{"compound": "amorphous InGaZnO4 quenched at 270 K/ps", "system": "Ga atom (bonded to 5 O at 1.85 to 2.03 Å) (the higher in coupling of 2 such), pristine, quenched model 3", "method": "LAK on r2SCAN geometries", "remark": "such values missed their lab check; a learned potential made the glass; the sign means little, as η is near 1", "quadrupole coupling C_Q of ⁷¹Ga [MHz]": 11.7}
{"compound": "amorphous indium gallium oxide with an atomic In:Ga ratio of 1:1", "system": "Ga atom (bonded to 6 O; 3.72 Å from the defect) at an O vacancy holding one H (charge -1; as H on metal; the missing O was bonded to 1 In and 2 Ga; nearest metals In at 1.5 Å, Ga at 1.7 Å, Ga at 2.7 Å, Ga at 3.5 Å and In at 3.7 Å)", "method": "DFT (r2SCAN)", "remark": "such values missed their lab check; a learned potential made the glass; metals trap two of the electrons, and in HSE06 such forms are almost never as stable as charge +1", "quadrupole coupling C_Q of ⁷¹Ga [MHz]": -17.4, "field-gradient asymmetry η": 0.58}
{"compound": "amorphous In-Ga-Zn oxide (In:Ga:Zn = 1:1:2)", "system": "Ga atom (bonded to 4 O; 3.52 Å from the defect) at interstitial H (charge +1; as a hydroxyl; nearest metals Zn at 2.3 Å, In at 2.6 Å, In at 2.8 Å, Ga at 2.8 Å and Zn at 3.3 Å)", "method": "DFT (r2SCAN)", "remark": "such values missed their lab check; a learned potential made the glass", "quadrupole coupling C_Q of ⁷¹Ga [MHz]": 16.5, "field-gradient asymmetry η": 0.32}
{"compound": "Ga2O3 (amorphous)", "system": "Ga atom (bonded to 4 O; 3.93 Å from the defect) at interstitial H (charge -1; as a hydroxyl; nearest metals Ga at 2.4 Å, Ga at 2.5 Å, Ga at 2.5 Å, Ga at 2.6 Å and Ga at 2.7 Å)", "method": "DFT (r2SCAN)", "remark": "such values missed their lab check; a learned potential made the glass; metals trap two of the electrons, and in HSE06 such forms are almost never as stable as charge +1; includes a lasting rearrangement of the glass", "quadrupole coupling C_Q of ⁷¹Ga [MHz]": 17.4, "field-gradient asymmetry η": 0.38}